{"formula": "Ag2HgSI2", "sg": "Cmc21", "xc": "PET-OMat-S (machine-learned potential)", "E_form [eV/atom]": -0.3}
{"formula": "Ag2Cu7Al3", "sg": "Imm2", "case": "(010) surface, 16.6 Å film", "xc": "EAM (force field)", "surface energy per unit area [J m-2]": 1.5}
{"formula": "SrGaF5", "sg": "C2/c", "xc": "LDA", "remark": "doubtful: it includes the strain energy of another functional's geometry", "E_form [eV/atom]": -3.5}
{"formula": "Y3Ru2Ni", "sg": "P4/mmm", "case": "neutral yttrium vacancy defect (VY) (14-fold site), supercell size: 24 atoms", "xc": "r2SCAN", "average DOS within approximately ±0.4 eV of the Fermi level [states/eV per atom]": 0.773}